Computed values

At the r2SCAN + transition-state theory with r2SCAN vibrations level, trigonal Al3Pt2 [P-3m1] (stoichiometric crystal) (remark: this method missed its lab check on diffusion in compounds; a lower path may exist) shows an Arrhenius activation energy of the basal-plane mass-transport diffusion coefficient of complete formula units (not a tracer coefficient) at 300 °C of 3.79 eV, a base-10 logarithm of the in-plane (basal) formula-unit diffusion coefficient for net, non-tracer transport, in cm²/s, at 100 °C of -51.4, a base-10 logarithm of the in-plane (basal) formula-unit diffusion coefficient for net, non-tracer transport, in cm²/s, at 300 °C of -33.5, a base-10 logarithm of the in-plane (basal) formula-unit diffusion coefficient for net, non-tracer transport, in cm²/s, at 400 °C of -28.6, a D0 for net transport of whole formula units (not tracer), ⟂ c of 0.7 cm²/s and a basal-plane activation volume for net diffusive transport of whole formula units (not tracer diffusion) of -0.22 atomic volumes.
According to r2SCAN + transition-state theory with r2SCAN vibrations, orthorhombic Al3Ni5 [Cmmm] (stoichiometric crystal, with the a axis shorter than b) (remark: this method missed its lab check on diffusion in compounds; a lower path may exist) has a diffusion activation energy Q in the c direction at 300 °C for net transport of entire formula units (not tracer diffusion) of 3.03 eV, a base-10 logarithm of the formula-unit diffusion coefficient for net, non-tracer transport parallel to c, in cm²/s, at 100 °C of -41.9, a base-10 logarithm of the formula-unit diffusion coefficient for net, non-tracer transport parallel to c, in cm²/s, at 300 °C of -27.7, a base-10 logarithm of the formula-unit diffusion coefficient for net, non-tracer transport parallel to c, in cm²/s, at 400 °C of -23.7, a pre-exponential factor of the net-transport (non-tracer) diffusion coefficient of whole formula units along the c axis of 0.08 cm²/s and a ΔV* of the net-transport diffusivity of whole formula units (not tracer), along c of 0.85 atomic volumes.
According to r2SCAN + transition-state theory with r2SCAN vibrations, orthorhombic calcium monosilicide [Cmcm] (0.2 at.% excess Ca) (remark: this method missed its lab check on diffusion in compounds; uses lower magnetic states in which it wasn't relaxed; a lower path may exist) has an Ea of the formula-unit net-transport diffusivity (not tracer) at 300 °C, ∥ a of 3.29 eV, a log10 Da of whole formula units (Da in cm²/s, net transport along a, not tracer) at 100 °C of -47.6, a log10 Da of whole formula units (Da in cm²/s, net transport along a, not tracer) at 300 °C of -31.9, a log10 Da of whole formula units (Da in cm²/s, net transport along a, not tracer) at 400 °C of -27.6, a frequency factor D0 for net diffusion of complete formula units along [100], not tracer diffusion of 0.001 cm²/s and an activation volume for net-transport (non-tracer) diffusion of whole formula units along the a axis of -0.57 atomic volumes.